DFT results

formula  space group  experimental value  functional  remark  result
ordered LaIn$_{0.25}$Al$_{0.75}$  No. 38  -  isotropic Eliashberg theory in PBEsol  -  superconducting T$_c$ within the isotropic approximation to Eliashberg theory 0.0 K
Cu$_2$Al$_2$Si$_3$P$_7$  No. 5  -  PBEsol, Reuss's bound at 300 K  -  PBEsol Reuss bulk modulus K$_R$ at 300 K 95.7 GPa
Ca$_3$In$_4$N$_3$  No. 139  -  r²SCAN+rVV10, from the Fermi surface  -  average unscreened plasma frequency 5.39 eV
LiCa$_2$AgP$_2$  No. 62  -  DFT (r2SCAN)  -  total (electronic + ionic) dielectric constant 33
Heusler Ni$_2$ZrAl  -  -  phonons alone in r²SCAN, at 300 K  -  electronic mean free path ℓ at T = 300 K calculated with r²SCAN 2.0 nm
NaAuF4  I41/a  -  DFT (r2SCAN)  -  ΔE$_f$ -1.8 eV/atom
NbNaTe2  #194  -  r²SCAN+rVV10 with independent particles and G0W0's gap, where absorption reaches 1 per μm  by direct transitions alone, 0.38 eV above the indirect gap  E(α = 1 μm⁻¹) 1.19 eV
antifluorite Na$_2$O  -  formation enthalpy = -99.4 kcal/mol, or -1.44 eV/atom (anti-fluorite, 298 K)  HSE06+D3  -  ΔE$_f$ -1.4 eV/atom
LiO4VZn  R3  -  DFT (r2SCAN)  -  computed bandgap energy 3.7 eV
Sr$_2$ScPO$_2$  No. 139  -  hybrid DFT (HSE06)  -  computed minimum direct energy gap 0.21 eV; density ρ 4.33 g/cm³
CaZnAl  No. 74  -  DFT (r2SCAN)  -  magnetic moment per atom 0.0 μ_B/atom
K$_2$LiGaF$_6$  No. 225  -  DFT (r2SCAN)  -  computed minimum direct energy gap 7.58 eV
CdSb$_2$Se$_4$  No. 166  -  r²SCAN+rVV10  -  density ρ 6.13 g/cm³; E$_{hull}$ (compound itself excluded from the hull) 21 meV/atom; atomisation energy per atom 2.93 eV/atom
LaGaSb$_2$  No. 20  -  r²SCAN+rVV10  -  mean atomic volume 28 Å³ per atom
HfSiS  P4/nmm  -  DFT (PBEsol)  -  electron–phonon coupling constant times mean square phonon energy 151 meV²; electron-phonon-coupling-weighted log-average phonon energy 26.3 meV
NaPd  No. 187  -  DFT (PBEsol)  -  bulk resistivity at room temperature 4 μΩ cm